Calculations on oxygen hopping between interstitial positions in tetragonal Ti2N (space group P42/mnm) (slowest diffusion direction, parallel to the (001) plane) with RPBE + harmonic transition-state theory on rescaled r²SCAN geometries and vibrations (remark: not checked against measurements; one saddle of the network is mostly a move of host atoms, with an assumed prefactor) yield a log10 of the diffusivity in m²/s (100 °C) of -42.6, a log10 of the diffusivity in m²/s (400 °C) of -26.4, a log10 of the diffusivity in m²/s (800 °C) of -19.0, an activation energy of diffusion (Arrhenius slope at 400 °C) of 2.68 eV and a log10 of the diffusion prefactor D0 in m²/s (400 °C) of -6.4.
With ωB97X-D3(BJ), we obtain for the gas-phase Rh(CH2CHCH2)3···Al(CH3)2Cl adduct formed prior to ligand exchange to Rh(CH2CHCH2)2Cl and Al(CH2CHCH2)(CH3)2 (calculated as a singlet) an entropy at 298 K and 1 bar relative to the separated reactants of -205.4 J/(mol K), a Rh-Al distance (additional bond between the two reactants) of 2.73 Å, a Rh-Al Mayer bond order (additional bond between the two reactants) of 0.19 and a total Hirshfeld charge on the first reactant's atoms of 0.40 e.
Calculations on the monoclinic β polymorph of Ga2O3 (C2/m) with Ga-site Ta doping (site fraction 8.33%, dopant density 3.2×10²¹/cm³) (charge-neutral periodic doping, site bonded to 6 oxygen atoms, cell fixed to the undoped r2SCAN lattice, no spin-orbit interaction) with HSE06 on r²SCAN geometries (remark: not checked against measurements; dopant states pin the Fermi level, so the carrier count is an estimate) yield a shift of the valence band edge on doping (aligned at the host's cores) of -0.147 eV, a spectral weight kept by the valence band edge of 95 %, a share of the valence band edge on Ta of 0.2 %, a spin splitting of the valence band edge (minority minus majority) of 0.005 eV, a shift of the conduction band edge on doping (aligned at the host's cores) of -0.017 eV and a spectral weight kept by the conduction band edge of 68 %.
With r²SCAN, we obtain for a Si dangling bond (backed by two Si and one O) with As in place of the Si near the interface of HfO2/SiO2 on Si(001) (d = 0.6 Å into Si, interface 1: upper Si(001)/SiO2) (remark: one site in one model; not checked against measurements) a passivation reaction energy (negative if exothermic) exchanging atoms with grey As and Si (Fermi level at mid-gap of Si) of 0.00 eV.
With RPBE, we obtain for diffusion of the Si self-interstitial in bulk tetragonal WSi2 (remark: the same calculation in r2SCAN missed its lab check) a migration barrier of 0.40 eV.
With r²SCAN+rVV10, we obtain for adsorbed TaF5 on clean RuAl(110) (coverage 1.00 × 10¹⁴ cm⁻², molecular state) (remark: this method missed its lab check; counts from the monomer, though the vapour can be largely dimers) an adsorption energy (negative if bound) of -1.74 eV.
Calculations on a substrate-free Hf0.5Zr0.5O2 film 8 cation layers thick, cut parallel to the (-101) plane of the monoclinic P21/c crystal (alternating Hf/Zr layers, coverage of 3 HCl per 35 Å² surface cell on each side) with r²SCAN+rVV10 (remark: not checked against measurements) yield a mean bond length in cation layer 1 (counted from the surface, mean of both faces) of 2.240 Å, a mean bond length in cation layer 2 (counted from the surface, mean of both faces) of 2.126 Å, a mean bond length in cation layer 3 (counted from the surface, mean of both faces) of 2.129 Å and a mean bond length in cation layer 4 (counted from the surface, mean of both faces) of 2.131 Å.
Calculations on the reaction BH2* + H* → BH* + H2(g) (elimination from an adsorbed fragment; the group's H leaves with the other site's H) at the two atoms of one dimer (Si-BH2 and Si-H) on otherwise hydrogen-covered silicon (001)-(2×1) surface (2.36 nm² supercell) with rev-vdW-DF2//r²SCAN+rVV10 (remark: not checked against measurements; the path's product lies well above the lowest) yield a reaction energy (to the separated products) of 1.99 eV, a reaction energy (to the adsorbed products, before desorption) of 1.94 eV and a desorption energy of the gaseous product of 0.05 eV.
With DD-r²SCAN, we obtain for a nearest-neighbor Cl_O–F_O pair in monoclinic ZrO2 (space group P21/c) (lowest-energy structure taken separately for each charge) (remark: not checked against measurements) a relaxation volume (charge 0) of 5.0 Å³, a slope of the formation energy with tensile biaxial strain in the (001) plane (charge 0) of -231 meV/% and a slope of the formation energy with tensile strain under uniaxial stress along [100] (charge 0) of -8 meV/%.
With binary-encounter-Bethe (BEB) theory on Hartree-Fock orbitals with an ωB97M-V threshold, we obtain for gaseous MoF2Cl4 (name: tetrachlorodifluoromolybdenum) (remark: not checked against measurements; Hartree-Fock's electronic state may differ from DFT's) a peak total electron-impact ionization cross section of 16.4 Å² and an electron energy at the peak of the ionization cross section of 83 eV.
With DD-RSH-CAM, we obtain for the point defect Al_Zn in cubic ZnSe a distance from the Al atom to its nearest neighbour, Se (charge +1) of 2.39 Å and a displacement of the Al atom from the lattice site (charge +1) of 0.01 Å.
With PBEsol + SOC + Boltzmann transport, we obtain for MnP-structured PtSi(010) with 1 O adatom/cell (in-plane cell area 134 Å²) (remark: the same calculation in r2SCAN missed its lab check on pure metals) a diffuseness 1 - p of electron scattering (share of drift momentum lost, 0 if specular) of 0.708, an added resistivity times thickness per surface of a thick film (averaged over current directions) of 19.65 μΩ cm nm, an added resistivity times thickness per surface of a thick film (current along [100]) of 18.91 μΩ cm nm, an added resistivity times thickness per surface of a thick film (current along [001]) of 20.35 μΩ cm nm, a diffuse-scattering cross-section per defect of 52.5 Å² and a rise in resistivity times thickness over the clean surface's, scaled to one defect per nm² of 14.58 μΩ cm nm.
Calculations on HfCl4 adsorbed on a full inhibitor layer of CF3COOH (bound by CF3COOH + OH* → C2O2F3* + H2O; 3.4 per nm²) on a-SiO2 slab with 4.1 surface OH per nm² (surface cell area 1.45 nm²) with transition-state theory on rev-vdW-DF2//r²SCAN+rVV10 (remark: not checked against measurements; one patch of a glass that a learned potential made; the slab has a lower form; with estimated vibrations) yield a log10 of the rate constant of molecular desorption in s⁻¹ (150 °C) of 12.0.
With vdW-DF2, we obtain for Pt(MeCp)Me3 adsorbed on TiN(111), with a full layer of NH in the places of the next N (coverage 1.08 × 10¹⁴ cm⁻², molecular state) (remark: not checked against measurements; an idealized termination) an adsorption energy (negative if bound) of -0.63 eV.
Calculations on D011 NiAl3 with RPBE (remark: not checked against measurements) yield a ballistic conductance per area (across the (111) plane) of 0.492 ×10¹⁵ S/m² and a ballistic conductance per area (mean over all planes) of 0.496 ×10¹⁵ S/m².
Calculations on H_i in a-In-Ga-O (In:Ga = 1:2) (charge +1 (hydroxyl), O–In bond lengths 2.07 and 2.17 Å, H to next O 1.87 Å) with r²SCAN (remark: a learned potential made the glass; this method's wavenumbers just missed their lab check) yield a harmonic O-H stretch wavenumber of 3481 cm-1, a O-H bond length of 0.977 Å and a Bader charge of H of 0.60 e.